Crystal	Space group	Method	Mixing enthalpy with respect to Cm InGa₃N₄ and Cm AlGa₃N₄ [meV atom⁻¹]
ordered Al₀.₁₂₅In₀.₁₂₅Ga₀.₇₅N	Cm	GFN1-xTB (tight binding)	-12.74